Calculated properties

| formula | system | functional | remark | ΔEB(Ga 1s, initial state) with respect to the pristine-film Ga average [eV] | initial-state gallium 1s core-electron binding energy minus that of the same atom without the defect [eV] |
|---|---|---|---|---|---|
| amorphous indium gallium zinc oxide with an atomic ratio of In:Ga:Zn = 1:2:1 | Ga atom (bonded to 4 O; 2.40 Å from the defect) at an O vacancy holding two H (charge +2; as one H on metal and a hydroxyl; the missing O was bonded to 1 In, 1 Ga and 1 Zn; nearest metals Zn at 1.9 Å, Ga at 2.1 Å, In at 2.9 Å, Ga at 3.3 Å and Ga at 3.3 Å) | r²SCAN | not checked against measurements; a learned potential made the glass; without the cell's charged background, about 0.2 eV higher per unit of positive charge; with the core hole its sign may differ | 0.27 | 0.45 |